Computed values

PBEsol gives Mn solute at the fcc Ir Σ5 (001) twist boundary (with 1.35 solute atoms per square nanometre) (remark: the same calculation in r2SCAN missed its lab check; the functionals disagree on the sign) a strongest-binding-site segregation energy, relative to the most stable site in bulk Ir (negative if bound) of 0.06 eV.